Calculated properties

When Sr₂Bi₂O₂S₃ (space group C2/m, no. 12) is calculated with r²SCAN+SOC, the intrinsic carrier concentration ni at T = 900 K is 3.3e+16 cm⁻³.

We ran r²SCAN+SOC on ordered Hg₀.₂Cd₀.₈O (space group C2/m, no. 12) (remark: The undoped crystal's own electrons and holes change the coefficient by 10 μV/K or more up to 10²¹ per cm³ at 300 K, up to 10²¹ at 600 K and up to 10²¹ at 900 K, and the second set's often at heavier doping and lower temperature too. Those values hang on the overlap, and on giving electrons and holes the same relaxation time. r2SCAN can close a real gap) and found that its intrinsic carrier concentration ni at T = 300 K is 1.1e+20 cm⁻³, its intrinsic carrier concentration ni at T = 600 K is 1.4e+20 cm⁻³ and its intrinsic carrier concentration ni at T = 900 K is 1.9e+20 cm⁻³.

We ran r²SCAN+SOC on Cu₂HgSnTe₃Se (space group Cm, no. 8) (remark: The undoped crystal's own electrons and holes change the coefficient by 10 μV/K or more up to 10²⁰ per cm³ at 300 K, up to 10²⁰ at 600 K and up to 10²⁰ at 900 K, and the second set's often at heavier doping and lower temperature too. Those values, of which some even have their sign reversed, hang on the overlap, and on giving electrons and holes the same relaxation time. r2SCAN can close a real gap. HSE06 gives these bands a gap of 0.15 eV) and found that its intrinsic carrier concentration ni at T = 300 K is 3.7e+19 cm⁻³, its intrinsic carrier concentration ni at T = 600 K is 5.2e+19 cm⁻³ and its intrinsic carrier concentration ni at T = 900 K is 7.8e+19 cm⁻³.

When TiPtSi (space group F-43m, no. 216) is calculated with r²SCAN+SOC (remark: The undoped crystal's own electrons and holes change the coefficient by 10 μV/K or more up to 10¹⁹ per cm³ at 900 K, and the second set's often at heavier doping and lower temperature too. Those values hang on the gap, and on giving electrons and holes the same relaxation time. HSE06 gives these bands a gap of 1.55 eV), the intrinsic carrier concentration ni at T = 600 K is 2e+16 cm⁻³ and the intrinsic carrier concentration ni at T = 900 K is 8.8e+17 cm⁻³.

When CuHg2AlS4 (space group I-4) is calculated with HSE06+SOC, the intrinsic carrier concentration ni at T = 900 K is 1.4e+16 cm⁻³.

When ordered In₀.₇₅Al₀.₂₅N (space group Cm, no. 8) is calculated with r²SCAN+SOC (remark: The undoped crystal's own electrons and holes change the coefficient by 10 μV/K or more up to 10¹⁹ per cm³ at 900 K, and the second set's often at heavier doping and lower temperature too. Those values, of which some even have their sign reversed, hang on the gap, and on giving electrons and holes the same relaxation time. r2SCAN usually makes a gap too narrow. HSE06 gives these bands a gap of 1.42 eV), the intrinsic carrier concentration ni at T = 600 K is 1.8e+16 cm⁻³ and the intrinsic carrier concentration ni at T = 900 K is 4.2e+17 cm⁻³.

When rock-salt lanthanum monophosphide (space group Fm-3m, no. 225) is calculated with HSE06+SOC, the intrinsic carrier concentration ni at T = 300 K is 1.9e+18 cm⁻³, the intrinsic carrier concentration ni at T = 600 K is 1.2e+19 cm⁻³ and the intrinsic carrier concentration ni at T = 900 K is 3.2e+19 cm⁻³.

When Y4C7 (space group P21/c) is calculated with HSE06+SOC, the intrinsic carrier concentration ni at T = 600 K is 1.2e+15 cm⁻³ and the intrinsic carrier concentration ni at T = 900 K is 1.3e+17 cm⁻³.

We ran r²SCAN+SOC on HfAl4C4 (space group P-3m1) (remark: The undoped crystal's own electrons and holes change the coefficient by 10 μV/K or more up to 10²¹ per cm³ at 300 K, up to 10²¹ at 600 K and up to 10²¹ at 900 K, and the second set's often at heavier doping and lower temperature too. Those values, of which some even have their sign reversed, hang on the overlap, and on giving electrons and holes the same relaxation time. r2SCAN can close a real gap. HSE06 gives these bands no gap) and found that its intrinsic carrier concentration ni at T = 300 K is 7.5e+20 cm⁻³, its intrinsic carrier concentration ni at T = 600 K is 7.9e+20 cm⁻³ and its intrinsic carrier concentration ni at T = 900 K is 8.4e+20 cm⁻³.

When ordered GeTe₀.₂Se₀.₈ (space group C2/m, no. 12) is calculated with HSE06+SOC, the intrinsic carrier concentration ni at T = 300 K is 4e+15 cm⁻³, the intrinsic carrier concentration ni at T = 600 K is 4.2e+17 cm⁻³ and the intrinsic carrier concentration ni at T = 900 K is 3.4e+18 cm⁻³.

We ran r²SCAN+SOC on W₃Te₂Se₄ (space group P-6m2, no. 187) (remark: The undoped crystal's own electrons and holes change the coefficient by 10 μV/K or more up to 10¹⁸ per cm³ at 600 K and up to 10¹⁹ at 900 K, and the second set's often at heavier doping and lower temperature too. Those values, of which some even have their sign reversed, hang on the gap, and on giving electrons and holes the same relaxation time. r2SCAN usually makes a gap too narrow. HSE06 gives these bands a gap of 0.77 eV) and found that its intrinsic carrier concentration ni at T = 300 K is 8e+14 cm⁻³, its intrinsic carrier concentration ni at T = 600 K is 4e+17 cm⁻³ and its intrinsic carrier concentration ni at T = 900 K is 4.6e+18 cm⁻³.

When TaNiTe5 (space group Cmcm) is calculated with r²SCAN+SOC (remark: The undoped crystal's own electrons and holes change the coefficient by 10 μV/K or more up to 10²¹ per cm³ at 300 K, up to 10²¹ at 600 K and up to 10²¹ at 900 K, and the second set's often at heavier doping and lower temperature too. Those values, of which some even have their sign reversed, hang on the overlap, and on giving electrons and holes the same relaxation time. r2SCAN can close a real gap. HSE06 gives these bands no gap), the intrinsic carrier concentration ni at T = 300 K is 2.9e+21 cm⁻³, the intrinsic carrier concentration ni at T = 600 K is 2.9e+21 cm⁻³ and the intrinsic carrier concentration ni at T = 900 K is 3e+21 cm⁻³.